[HSE] wurtzite AlN (P63mc, hexagonal), germanium on the aluminum site paired with germanium on the aluminum site, charge +1, spin 1/2, about Cs symmetry, nucleus: Ge with 4 N at 1.82 to 1.89 Å, part of the defect, 3.22 Å from the atom with the most spin (remark: this charge is never the stable one): ⁷³Ge quadrupolar coupling constant = -9.62 MHz, η_EFG = 0.81, Voronoi atomic spin population ρ = 0.018 electrons, integrated s spin density inside the atomic PAW sphere = 0.001 electrons, site-projected net spin of p character (PAW sphere) = 0.005 electrons, Nd↑ − Nd↓ in the atom's PAW sphere = 0.004 electrons